Crystal, Symmetry, Functional, Formation energy [eV/atom], expt.
bayerite Al(OH)3, P21/c, r²SCAN+rVV10, -1.9, "Al(OH)3 (phase not stated): formation enthalpy -304.8 kcal/mol (single crystal, 298 K)"